Calculated properties

compound  system  functional  remark  avg. ΔBE(O 1s) (16 sites, vs. mean O BE of the defect-free film) [eV]  ΔBE(O 1s) relative to the O mean in the defect-free film (min of 16 sites) [eV]  O 1s BE shift vs. the defect-free film's O mean (highest of 16 sites) [eV]
amorphous In-Ga-Zn oxide (In:Ga:Zn = 3:1:1)  O atom (of those within 4 Å) whose 1s level changes most at interstitial H (charge -1)  r²SCAN ΔSCF  not checked against measurements; a learned potential made the glass; without the cell's charged background, about 0.2 eV higher per unit of positive charge; most sites include a lasting rearrangement of the glass; most sites probably have a lower form  -0.37  -0.90  0.71